compound & case & method & remark & result \\
\hline
La2O3(0001) (hexagonal phase, clean surface) & Si atom (in C3H9Si; bonded to 3 C, and to O of the surface) of the adsorbed product of the step SiMe3(NMe2) → SiMe3* + NMe2*, coverage 0.83 × 10¹⁴ cm⁻² & r2SCAN ΔSCF on r2SCAN+rVV10 geometries & its lab check passed, but had no case like this; the product may have lower forms; a little less sure, as it converged slowly & Si 2p3/2 binding energy (referenced to the vacuum level of the adsorbate-free surface, calibrated to one measured line) 105.43 eV \\
bare NiSi(010), in the setting Pnma, whose b is the shortest axis & Si atom (in Cl3Si; bonded to 3 Cl, and to Si of the surface) of reacted SiCl4 (split into Cl3Si (on Ni and Si) and Cl (on Si)), coverage 0.89 per nm² & RPBE ΔSCF on r2SCAN+rVV10 geometries & its lab check passed, but had no case like this; the thin slab distorts; the surface is metastable, as it has a lower form; other products may be lower & Si 2p3/2 core-level binding energy (CLBE, Fermi-level reference, aligned to one measured peak) 101.85 eV; Si 2p3/2 relative binding energy (substrate line set to zero) 2.17 eV \\
adsorbate-free Si(100) with buckled Si-Si dimers in a p(2×2) arrangement & surface Si atom (bonded to 3 Si, and to Cl of the adsorbate; 0.3 Å below the adsorbate-free surface's top heavy atom) beside reacted SiH2Cl2 (split into ClH2Si (on Si) and Cl (on Si)), coverage 0.85 × 10¹⁴ cm⁻² & PBEsol ΔSCF on r2SCAN+rVV10 geometries & its lab check passed, but had no case like this; other products may be lower & Si 2p3/2 binding energy (referenced to the vacuum level of the adsorbate-free surface, calibrated to one measured line) 105.12 eV; Si 2p3/2 relative binding energy (substrate line set to zero) 0.78 eV \\
amorphous Al2O3 surface with OH at an areal density of 7.2 nm⁻² & Si atom (in Cl2Si; bonded to 2 Cl, and to O and Al of the surface) of reacted SiCl2 (turned into Cl2HOSi (with OH from the slab, on Al)), coverage 0.90 × 10¹⁴ cm⁻² & PBEsol ΔSCF on r2SCAN+rVV10 geometries & its lab check passed, but had no case like this; one small patch, and a learned potential made the glass; the surface is metastable, as it has a lower form; other products may be lower & Si 2p3/2 binding energy (referenced to the vacuum level of the adsorbate-free surface, calibrated to one measured line) 106.55 eV \\
bare RuAl(110) & Si atom (bonded to H and 3 Cl) of intact adsorbed SiHCl3, coverage 1.00 per nm² & r2SCAN ΔSCF on r2SCAN+rVV10 geometries & its lab check passed, but had no case like this; at best metastable, as a reacted form is lower & Si 2p3/2 core-level binding energy (CLBE, Fermi-level reference, aligned to one measured peak) 103.02 eV \\
bare, unpassivated (110) NiAl & Si atom (bonded to H and 3 N) of intact adsorbed SiH(NMe2)3, coverage 1.08 × 10¹⁴ cm⁻² & RPBE ΔSCF on r2SCAN+rVV10 geometries & its lab check passed, but had no case like this; at best metastable, as a reacted form is lower; the hole is probably overscreened in this small cell & Si 2p3/2 core-level binding energy (CLBE, Fermi-level reference, aligned to one measured peak) 102.15 eV \\
H:Si0.5Ge0.5(100)-(2×1) with both atoms of every dimer singly H-terminated & surface Si atom (bonded to Si and 2 Ge, and to O of the adsorbate; 0.1 Å below the adsorbate-free surface's top heavy atom) beside reacted HCOOH (turned into CH3O2 (with H from the slab, on Si)), coverage 0.82 × 10¹⁴ cm⁻² & HSE06 ΔSCF on r2SCAN+rVV10 geometries & one random arrangement of the alloy; other products may be lower & Si 2p3/2 binding energy (referenced to the vacuum level of the adsorbate-free surface, calibrated to one measured line) 104.84 eV; Si 2p3/2 relative binding energy (substrate line set to zero) 0.84 eV \\
clean Rh(111) & Si atom (in Cl2Si; bonded to 2 Cl, and to 3 Rh of the surface) of reacted SiH2Cl2 (split into Cl2Si (on Rh) and 2 × H (on Rh)), coverage 1.01 × 10¹⁴ cm⁻² & PBEsol ΔSCF on r2SCAN+rVV10 geometries & its lab check passed, but had no case like this; other products may be lower & Si 2p3/2 core-level binding energy (CLBE, Fermi-level reference, aligned to one measured peak) 100.47 eV \\